{"formula": "NaLiI2", "sg": "Pmn2_1, #31", "xc": "DFT-r2SCAN", "static dielectric constant": 6.2}
{"formula": "CsClF", "sg": "I4/mmm, #139", "xc": "DFT-HSE06", "static dielectric constant": 11.3}
{"formula": "Li2CO3", "sg": "Cmc2_1, #36", "experiment": "Li2CO3 (monoclinic, C2/c): static permittivity = 4.9 (at 166 kHz)", "xc": "DFT-r2SCAN", "static dielectric constant": 5.3}
{"formula": "SrZnOSe", "sg": "P6_3mc, #186", "xc": "DFT-r2SCAN", "static dielectric constant": 10.4}
{"formula": "CaCN2", "sg": "R-3m, #166", "xc": "r2SCAN+rVV10", "static dielectric constant": 7.4}
{"formula": "K2TeI2Cl4", "sg": "I4/m, #87", "xc": "r2SCAN+rVV10", "static dielectric constant": 7.9}
{"formula": "La3CuSnSe7", "sg": "P6_3, #173", "xc": "DFT-r2SCAN", "static dielectric constant": 17.3}
{"formula": "Ag3NbTe4", "sg": "P-43m, #215", "xc": "r2SCAN+rVV10", "static dielectric constant": 7.7}